First-principles data

Formula & Symmetry & System & Theory & Remark & Result \\
\hline
gas-phase dissociative ionization e⁻ + GaMe(nPr) → Ga(nPr) + CH3⁺ + 2 e⁻ & - & - & PBE0-D3(BJ)//ωB97X-D3(BJ) & not checked against measurements & thermochemical threshold energy at 0 K 11.50 eV \\
polar orthorhombic (Pca21) HfO2 with Al on 3.12% of the cation sites, Sc on 3.12% of the cation sites and compensating vacancies on 1.56% of the O sites & - & stress-free, one quasi-random Hf30AlScO63 cell, uniform polarization reversal with the polar and spacer layers swapping roles & r2SCAN+rVV10 & this method missed its lab check; another path to the same state is lower; real films switch at far lower fields & intrinsic coercive field from the path's steepest slope (forward) 16.5 MV/cm; intrinsic coercive field from the path's steepest slope (backward) 13.6 MV/cm \\
Al$_2$Y & Fd-3m, No. 227 & site-exchange disorder, long-range order parameter 0.01, where 1 is ordered and 0 random & PBEsol & the lattice partly rebuilt itself on relaxing; a cell changed shape, which a film might not allow & density of states at the Fermi level 0.61 states/(eV atom); energy above the perfect crystal 0.272 eV/atom \\
In(CH3)3 adsorbed on the clean RuAl(110) surface & - & coverage 1.00 per nm², intact & r2SCAN+rVV10 & this method missed its lab check; at best metastable, as a reacted form is lower in r2SCAN+rVV10 & adsorption energy (negative if bound) -1.56 eV \\